DFT results

With r2SCAN+U with independent particles and r2SCAN+U's gap, we obtain for triclinic Li12Fe4SbO3(HPO4)3(PO4)4(OH) (P1, triclinic) (gap: own, wavelength: 589, thickness: 500) an absorption coefficient at 589 nm of 0.00 per μm, a limiting solar efficiency of a film 500 nm thick of 5.5 % and an electronic permittivity by independent particles of 2.97.